DFT results

| formula | space group | functional | ΔHf [eV per atom] |
|---|---|---|---|
| BaCdO₂ | No. 63 | r²SCAN | -1.9 |